Calculated properties

Compound & Symmetry & Theory & Energy of formation [eV per atom] \\
\hline
NbZr$_3$C$_2$N$_2$ & Cmmm & r²SCAN & -1.4 \\